compound & symmetry & system & theory & result \\
\hline
ScCoGe3 & Cmmm & (131) surface plane, NM calculation & r2SCAN & surface energy 1.06 J/m² \\
InSbSe & Pnma & - & r²SCAN+rVV10 & density 5.75 g/cm³; energy above competing phases 17 meV/atom; cohesive energy 3.13 eV/atom \\